First-principles data

We ran r2SCAN on an O atom (bonded to 3 In and 1 Zn; 2.78 Å from the defect) at interstitial H (charge +1; as a hydroxyl; nearest metals In at 2.5 Å, Zn at 2.5 Å, Zn at 2.7 Å, Zn at 2.7 Å and In at 2.7 Å) in amorphous InGaZnO4 generated with a cooling rate of 270 K/ps (remark: such values missed their lab check; a learned potential made the glass) and found that its C_Q(¹⁷O) is 2.66 MHz and its electric field gradient asymmetry parameter is 0.34.